1. tetragonal CdPb4S5 [I4/m]: TM heat of formation -0.6 eV per atom